Crystal; Symmetry; Functional; net magnetic moment μ [μB/atom]
VPtS4; P-3m1, #164; rev-vdW-DF2; 0.18
Fe6PtNi; P4/mmm, #123; SCAN; 2.27
Fe2CoPdNi4; Pmmm, #47; DFT (PBEsol); 1.29
YCo3Ni4O12; Im-3, #204; r2SCAN meta-GGA; 0.10